DFT results

[HSE06+D3] paraelectric thiourea (thiocarbamide), +1.2% uniaxial strain along [001] (remark: doubtful: the cell may not be fully relaxed): energy relative to the unstrained cell = -0.114 meV/atom, uniaxial stress, positive in tension = 0.358 GPa